HSE06 + one-dimensional multiphonon theory run on Si, pair made of an interstitial Cl atom and C on a lattice site, N↑ − N↓ equivalent to 1 μB at q = 0 and 0 μB at q = -1, higher-lying local minimum at q = 0 (remark: it has rearranged away from the named sites; such values missed their lab check badly, and real capture can be far faster) finished: direct multiphonon electron capture cross-section at 300 K, charge state 0 = 9.1e-16 cm², direct multiphonon electron capture cross-section at 150 K, charge state 0 = 9.6e-16 cm², direct multiphonon electron capture cross-section at 450 K, charge state 0 = 7.6e-16 cm², electron capture coefficient Cn at 300 K by direct multiphonon capture, initial charge state 0 = 1.9e-08 cm³/s, Ea of the electron capture cross section around 300 K, defect initially in charge state 0 = -0.01 eV